Computed values

## tetragonal ordered La2Ni3PtSi0.5Ge3.5 in I-42m
SevenNet-0 (machine-learned potential) results
GH: 28.58 GPa
isotropic Young's modulus in the Voigt–Reuss–Hill (VRH) scheme: 79.29 GPa
stiffness matrix element C11: 142.4 GPa
stiffness matrix element C12: 95.07 GPa
stiffness matrix element C13: 104.8 GPa
stiffness matrix element C33: 171.2 GPa

## orthorhombic AuCsMnTe2 in Cmme, spin spiral, turn angle 120°
DFT-PBEsol results
mean NN distance: 2.874 angstrom

## rhombohedral Mg2Pt3Sc2 in R-3m, +1.5% biaxial strain parallel to (0001)
DFT-PBEsol results
cell volume per atom: 18.5 A^3/atom

## orthorhombic CCr2N3Ti2 in Cmm2, under uniaxial strain of +1% in the [001] direction
DFT-r2SCAN results
distance from Cr to its farthest first-shell neighbor: 2.171 angstrom
average strain perpendicular to the loading direction: -0.170 %

## orthorhombic ordered InP0.4Sb0.6 in Imm2
PET-OMAD-S (machine-learned potential) results
GH: 21.87 GPa
isotropic Young's modulus in the Voigt–Reuss–Hill (VRH) scheme: 57.01 GPa
νH: 0.304
Vickers hardness (empirical model): 3.302 GPa
speed of sound (longitudinal, polycrystalline): 3.772 km/s
transverse wave speed cT in a polycrystalline solid: 2.003 km/s

## monoclinic As2Se3 in C2/m, ε = +2% along [010], all other strain components zero
r2SCAN+D3(BJ) results
theoretical band gap: 0.64 eV
measured: unstrained As2Se3 (amorphous): optical gap = 1.76 eV (298 K, Tauc gap)

## rhombohedral BaCoO8Se2 in R-3, magnetic configuration: parallel
B1WC results
net spin moment: 0.25 μ_B/atom

## tetragonal BaNiPb3 in I4mm, fixed BaPdPb3 cell
DFT-HSE06 results
density of states within about 0.2 eV of the Fermi energy: 0.343 states/eV per atom
GH: 19.60 GPa
isotropic Young's modulus in the Voigt–Reuss–Hill (VRH) scheme: 49.72 GPa
stiffness matrix element C11: 62.92 GPa
stiffness matrix element C12: 25.74 GPa
stiffness matrix element C13: 20.83 GPa

## In3GaNAs3 in R3m, at 8 GPa
DFT-PBEsol results
cell volume per atom: 21.5 A^3/atom

## Li2MnSiSe4 in I-42m, +2.25% biaxial strain in the (001) plane
MS2 results
remark: doubtful
hole eff. mass (directional harmonic avg.): 1.475 m0

## monoclinic CuO in C2/c
DFT-r2SCAN results
theoretical band gap: 0.00 eV

## monoclinic O4PtTi in P2/m
DFT-PBEsol results
Debye temperature ΘD from the average sound velocity: 440.5 K

## tetragonal AlAuSe4Si in I-4
HISS results
theoretical band gap: 2.74 eV

## rhombohedral Cl3Si in R-3, (0001) in-plane biaxial strain of -2.4%, no out-of-plane cell relaxation
HSE06+BSE results
binding energy E_bind of the lowest momentum-direct exciton: 1.943 eV
photon energy of the first optically allowed exciton resonance: 4.597 eV
n_BSE(589 nm): 1.761

## monoclinic AlCu3In2Pt6 in C2/m
BEEF-vdW results
remark: doubtful: it includes the strain energy of another functional's geometry
ΔHf: -0.42 eV per atom

## rhombohedral CNNaO in R3m, +1.2% biaxial strain parallel to (0001)
DFT (LDA) results
theoretical band gap: 4.30 eV

## trigonal F6GeKRb in P312
PET-MAD-S 1.6 (machine-learned potential) results
stiffness matrix element C44: 9.93 GPa
νH: 0.311
speed of sound (longitudinal, polycrystalline): 3.253 km/s
transverse wave speed cT in a polycrystalline solid: 1.705 km/s
Debye temperature ΘD from the average sound velocity: 212.1 K

## tetragonal CrPbRh2 in I4/mmm, +1% biaxial strain parallel to (001)
DFT-r2SCAN results
cell volume per atom: 16.1 A^3/atom

## cubic AlMgNbOs in F-43m
DFT (LDA) results
GH: 83.24 GPa
isotropic Young's modulus in the Voigt–Reuss–Hill (VRH) scheme: 217.9 GPa
stiffness matrix element C11: 247.6 GPa
stiffness matrix element C12: 161.1 GPa
stiffness matrix element C44: 128.7 GPa

## orthorhombic Fe10Ga5Sn in Immm
WC results
net spin moment: 1.22 μ_B/atom

## tetragonal Pt5RhRu4 in P4/mmm
DFT-HSE06 results
cell volume per atom: 14.2 A^3/atom

## tetragonal AsIn3Sb2 in I4/mmm
WC results
theoretical band gap: 0.00 eV

## cubic CrF6Pb in Fm-3m
DFT-PBEsol results
min. optical phonon freq. at Γ (imag. as negative): -35.79 cm-1

## orthorhombic Al4CuMn3 in Pmmm, +2.4% biaxial strain parallel to (001)
DFT-PBEsol results
cell volume per atom: 12.9 A^3/atom